Computed values

According to r²SCAN, the (110) surface plane of bismuth titanate (Bi4Ti3O12) in I-43d has a surface energy γ of 0.75 J/m².
According to r²SCAN, the (110) surface plane of Ba3Sr9Bi4Br12 in Pmmm has a surface energy γ of 0.37 J/m².
At the r²SCAN level, the (331) surface plane of In2V2O7 in Fd-3m shows a surface energy γ of 0.87 J/m².
According to r²SCAN, the (210) surface of KAl(CN2)2 in P-4n2 has a surface energy γ of 0.62 J/m².
According to r²SCAN, the (001) surface of W2OsGa in P4/nmm has a surface energy γ of 1.48 J/m².
At the GGA-PBEsol level, the (0001) surface plane of RbHf3N4 in P6_3mc shows a surface energy γ of 0.37 J/m².
According to r2SCAN+rVV10, the (-122) surface of GaSe2 in P-1 has a surface energy γ of 0.27 J/m².
At the r²SCAN level, the (001) surface plane of Ba2PdGa in P2_1/m shows a surface energy γ of 0.31 J/m².
According to r2SCAN+rVV10, the (100) surface plane of Ba3Ge2Se2 in Amm2 has a surface energy γ of 0.37 J/m².
According to r²SCAN, the (10-12) surface plane of Cd4Nb2O9 in P-3c1 has a surface energy γ of 0.96 J/m².
According to r²SCAN, the (112) surface plane of RhSn4 in I4_1/acd has a surface energy γ of 0.67 J/m².
According to r²SCAN, the (11-23) surface plane of BaLaGaHfO6 in R3 has a surface energy γ of 1.15 J/m².
At the r2SCAN+rVV10 level, the (010) surface plane of radium carbonate (RaCO3) in Pmmn shows a surface energy γ of 0.64 J/m².
At the r²SCAN level, the (001) surface plane of Zr2MoMnGe2 in P-4m2 shows a surface energy γ of 1.69 J/m².
At the r2SCAN+rVV10 level, the (001) surface of CsNO3 in Pnma shows a surface energy γ of 0.28 J/m².
According to r²SCAN, the (103) surface plane of BaAuH in P4/nmm has a surface energy γ of 0.45 J/m².